We ran r2SCAN on La₂(CN₂)₃ (C2/m, monoclinic) and found that its number of 5d electrons per lanthanum atom in filled states is 1.2, its DOS-weighted average of E − E_VBM over occupied La 5d states is -3.66 eV, its number of 4f electrons per lanthanum atom in filled states is 0.2, its DOS-weighted average of E − E_VBM over occupied La 4f states is -2.26 eV, its number of 2p electrons per carbon atom in filled states is 1.9 and its DOS-weighted average of E − E_VBM over occupied C 2p states is -4.64 eV.